Calculated properties

r2SCAN gives InGa5NPBi4 (space group Pmm2, no. 25) a minimum optical phonon frequency ω_min at the Γ point (imaginary modes negative) of 31.82 cm-1.

HSE06 predicts that NbPt3 (space group Pm-3m) (+0.5% biaxial strain in the (001) plane) (remark: without LO-TO splitting) has a highest Γ-point phonon frequency of 167 cm-1.

MS2 predicts that Zr4PtAg (space group P4/mmm) has an electronic DOS in a window of about ±0.4 eV centered on the Fermi energy of 0.625 states/eV per atom.

SOGGA gives BaIrAsO6 (space group P312) (remark: doubtful: the gap is so narrow that the bands may be crossed or inverted) a calculated band gap of 0.04 eV.

AM05 predicts that NbMoSi4 (space group C2/m, no. 12) has an electronic DOS in a window of about ±0.2 eV centered on the Fermi energy of 0.285 states/eV per atom.

r2SCAN predicts that ordered BaAs0.25P2.75 (space group P1, no. 1) has a minimum optical phonon frequency ω_min at the Γ point (imaginary modes negative) of 55.26 cm-1.

LDA predicts that ordered AlTeBr0.25Cl0.25I0.5 (space group P1, no. 1) (remark: doubtful: it includes the strain energy of another functional's geometry) has a formation energy from the elements of -0.77 eV/atom.

PBEsol predicts that V4FeW3 (space group Im-3m) (+1.8% shear strain between [110] and [001]) (remark: without LO-TO splitting) has a highest Γ-point phonon frequency of 327 cm-1.

HSE06 gives ordered Sr0.5Ca1.5Si0.5Ge0.5O4 (space group C2, no. 5) a mass density of 3.680 g/cm^3, a mean NN distance of 1.886 Å, an a-axis length of 6.301 Å, a cell length b of 10.08 Å, a length of lattice vector c of 6.954 Å and a β (conventional cell) of 116.8 °.

r²SCAN+SOC gives PtZn5 (space group P2/m, no. 10) a volume of 13.9 Å^3/atom.

PBEsol predicts that BaMg3SnN4 (space group Cm, no. 8) has an average electron effective mass of 0.21 mₑ.

AFQMC gives Be2Si2N3Sb (space group C2) a cohesive energy Ec of 4.883 eV/atom.